Computed values

LaPt4Au [F-43m] was studied in r²SCAN, where its orbital-resolved DOS at EF for La 5d (eV⁻¹ per La atom) equals 0.28, its orbital-resolved DOS at EF for La 4f (eV⁻¹ per La atom) equals 0.056, its orbital-resolved DOS at EF for Pt 5d (eV⁻¹ per Pt atom) equals 0.50 and its orbital-resolved DOS at EF for Au 5d (eV⁻¹ per Au atom) equals 0.049.